DFT results

ordered Sn0.5Si0.5O2 [No. 65], -1.2% biaxial strain parallel to (010) / rigid-ion Morse (force field) (remark: without LO-TO splitting) / highest zone-center phonon frequency: 964 cm⁻¹
In2LaO6Sb [No. 164] / MACE-MPA-0+D3(BJ) (machine-learned potential) / bulk modulus: 123 GPa
ordered Si0.5Ge0.25Sn0.25 [No. 156], +1.6% [11-20] uniaxial strain / DFT (PBE) / density of states within about 0.2 eV of the Fermi level: 0.049 states/eV per atom / energy relative to the unstrained cell: 2.076 meV/atom / uniaxial stress, positive in tension: 1.656 GPa
4H-silicon carbide, ε_biax = +1.5% in the (0001) plane, all other strains zero / HSE06@PBE / calculated smallest direct gap: 4.404 eV [experiment: unstrained SiC (3C, F-43m): smallest direct gap = 6.0 eV (298 K)]